Computed values

Task: estimate the r2SCAN meta-GGA result for Sb replacing Te in ordered Hf₀.₅Zr₀.₅Se₁.₅Te₀.₅ [P3m1] (1 out of 4).
Answer: D(E) averaged from about 0.4 eV below to about 0.4 eV above E_F 0.192 states/eV per atom

Q: What does DFT-LDA give for Cl replacing S (site 4 of 4) in W₃ReS₈ [Pmm2] (dopant: Cl, 6.25%)?
A: The D(E) averaged from about 0.4 eV below to about 0.4 eV above E_F is 0.149 states/eV per atom.

Task: estimate the r2SCAN meta-GGA result for Sn substituting for Sb in tetragonal Mn2Sb [P4/nmm] (1 in 8) (remark: not the ground state; doubtful: two programs disagree under PBEsol).
Answer: D(E) averaged from about 0.4 eV below to about 0.4 eV above E_F 0.585 states/eV per atom, spin polarization near the Fermi level -35.69 % and net magnetic moment of the simulation cell (spin only) 60.61 μB

Q: What does DFT (PBEsol) give for KSb₂ [Fd3̄m] (remark: doubtful: the k-mesh, or the interpolation on it, may be too coarse)?
A: The D(E) averaged from about 0.4 eV below to about 0.4 eV above E_F is 0.272 states/eV per atom.

Task: estimate the DFT-LDA result for N replacing C (next to 3 Si and 1 Ta) in TaSiC₂ [P6₃mc] (dopant: N, 25%).
Answer: D(E) averaged from about 0.4 eV below to about 0.4 eV above E_F 0.488 states/eV per atom

Task: estimate the DFT-LDA result for Mo replacing Ta in Ba₂RuTaO₆ [Fm3̄m] (1 out of 4).
Answer: D(E) averaged from about 0.4 eV below to about 0.4 eV above E_F 0.315 states/eV per atom, net magnetic moment of the simulation cell (spin only) 0.002 μB and maximum local spin moment 0.003 μB

Task: estimate the DFT-LDA result for ordered SnSSe₀.₅Te₀.₅ [P3m1] (at a (0001) biaxial strain of -0.75%, indices referred to the ordered structure's axes).
Answer: D(E) averaged from about 0.4 eV below to about 0.4 eV above E_F 0.290 states/eV per atom

Task: estimate the r2SCAN meta-GGA result for ZrCuSi2 [P4/nmm].
Answer: D(E) averaged from about 0.4 eV below to about 0.4 eV above E_F 0.371 states/eV per atom

Q: What does DFT (PBE) give for Hg substituting for Al in B2 NiAl [Pm-3m] (1 in 16)?
A: The D(E) averaged from about 0.4 eV below to about 0.4 eV above E_F is 0.448 states/eV per atom.

Q: What does DFT (PBE) give for a two-dimensional crystal of WVSe₂S₂ (remark: doubtful)?
A: The D(E) averaged from about 0.4 eV below to about 0.4 eV above E_F is 0.501 states/eV per atom.

Q: What does r²SCAN+D3(BJ)-ATM+SOC give for Y2PtZn [P4/mmm]?
A: The D(E) averaged from about 0.4 eV below to about 0.4 eV above E_F is 0.540 states/eV per atom.

Task: estimate the r2SCAN meta-GGA result for BaAg₅ [P6/mmm] (ε_biaxial = -0.8%, strain plane (0001)).
Answer: D(E) averaged from about 0.4 eV below to about 0.4 eV above E_F 0.424 states/eV per atom